| compound | symmetry | functional | calculated band gap [eV] |
|---|---|---|---|
| BaCoF6 | R-3m | TASK | 1.19 |